DFT results

| crystal | space group | system | theory | bulk modulus K [GPa] |
|---|---|---|---|---|
| FePt6Ag | #123 | - | MACE-MPA-0 (machine-learned potential) | 213 |
| TiCoNiCu | Pmmm | - | HSEsol | 218 |
| COSe | R3m | on the lattice of COS | r2SCAN+D3(BJ) | 13 |
| WAu5Pd2 | #69 | - | MACE-MPA-0 (machine-learned potential) | 147 |
| ordered In0.75Ga0.25As0.75Sb0.25 | #38 | lattice fixed to that of In3GaP3Sb | DFT-PBEsol | 78 |
| Zr5Tl | #189 | - | PET-OMat-S (machine-learned potential) | 89 |
| Ag4Sn | #166 | - | DFT (r2SCAN) | 83 |
| Ni3AgCu2Al2 | #47 | lattice fixed to that of Pt3AgCu2Al2 | hybrid DFT (HSE06) | 71 |